DFT results

HSE06+D3(BJ) predicts that Si-site Bi (Bi_Si) in InSiTe3 (space group P-31m) (on 1 of 6 sublattice sites) has a computed widest gap near the Fermi level of 0.227 eV and a computed gap between filled and empty levels of 0.000 eV. PBEsol gives Co2Cu2In2BiSb (space group Pm) a volume of 16.8 Å³ per atom.